Calculated properties

Sr₂Au₃Ga₄Si [No. 115] | r2SCAN meta-GGA | N(EF) including spin-orbit coupling 0.40 per eV per atom